* Zr3PdNiCuAl3 in No. 174: HISS+SOC calculated band gap 0.00 eV
* Hg5S2Te3 in No. 119: HSEsol calculated band gap 0.00 eV
* TiPdSi in No. 62, (110) slab, 4.8 Å film: HSE06 calculated band gap 0.00 eV
* CdZn4Te5 in No. 82, (100) slab, 14.6 Å film: HSE06 calculated band gap 1.99 eV
* CaZrSiGeO7 in P1: DD-RSH-CAM calculated band gap 8.19 eV
* Mg3ZnS2Se2 in Pm: evGW@r2SCAN calculated band gap 4.56 eV
* InGa3Al4Sb8 in No. 5: LDA calculated band gap 0.28 eV
* AgZnPO4 in I-4, (100) surface, 12.8 Å film: PBEsol calculated band gap 1.93 eV
* HfV2WN2 in P4mm, (110) surface, 8.7 Å film: PBEsol calculated band gap 0.00 eV
* Y2Sn3Si in C2221: HSE06 calculated band gap 0.00 eV
* Cu4Si2Te5Se in No. 1: revPBE0 calculated band gap 1.61 eV
* Li2UBr6 in No. 12, (110) slab, 11.3 Å film: HISS (remark: doubtful: the cells may be in different spin or electronic states, so their differences needn't come from the stated change) calculated band gap 4.43 eV
* Sc3In2Se6 in No. 12, (010) slab, 11.5 Å film: HSEsol calculated band gap 0.00 eV
* Ta2RuPt in No. 139, (100) slab, 4.0 Å film: r2SCAN+D3(BJ)-ATM+SOC calculated band gap 0.00 eV
* Cs2NbCl4I2 in No. 139, (100) slab, 11.6 Å film: PBEsol calculated band gap 0.00 eV
* Hf6C3O2 in C2/m: HSE12s calculated band gap 0.00 eV